DFT results

formula  case  theory  remark  result
ZnCdS (18.75% Zn)/ZnSe heterostructure grown on GaAs(001)  -  HSE06 + spin-orbit coupling  -  ΔE_c (ZnSe relative to Zn0.1875Cd0.8125S) 0.672 eV; ΔE_v (Zn0.1875Cd0.8125S relative to ZnSe) -0.582 eV; calculated band gap of Zn0.1875Cd0.8125S 2.228 eV; calculated band gap of ZnSe 2.318 eV
cubic YPd3(111) on a MAX-phase Ti2AlN(0001) substrate  -  r2SCAN+rVV10  -  interface separation energy 4.35 J/m^2; shortest distance across the interface 2.71 Å; CPD -0.75 eV
P42/nmc HfO2(100) on C2/c Bi2Se3O10(100)  -  r2SCAN+rVV10  -  interface separation energy 1.09 J/m^2; shortest distance across the interface 1.71 Å; interface dipole potential step ΔV -1.61 eV
Nb(110)/Al2O3(11−20) (corundum type) interface  -  r2SCAN+rVV10 with HSE06 band edges  -  n-type Schottky barrier 3.01 eV
monoclinic TaSb2(20-1) on an orthorhombic FeP2(010) substrate  -  r2SCAN+rVV10  -  shortest distance across the interface 2.48 Å; interface dipole potential step ΔV -0.29 eV
tetragonal Ba2SnO4(001) on a monoclinic V2Se9(110) substrate  -  r2SCAN+rVV10  -  interface separation energy 0.31 J/m^2; shortest distance across the interface 2.89 Å; interface dipole potential step ΔV -1.45 eV
Pt dopant on the interfacial Ni site of the NiSi(212)/Si(001) contact  sheet concentration of 0.56×10¹⁴ atoms/cm²  r2SCAN  an idealized interface; this method failed its lab check  Δφ_Bn, doped minus clean interface 0.00 eV
P63/mmc InSe(0001) on I4/mmm Ba2ZrO4(001)  -  r2SCAN+rVV10  -  interface separation energy 0.30 J/m^2; shortest distance across the interface 3.16 Å; interface dipole potential step ΔV 0.68 eV